Calculated properties

Formula	Symmetry	Functional	Directionally averaged hole effective mass (harmonic mean) [mₑ]
Lu2TaBiO8	C2	TASK	2.057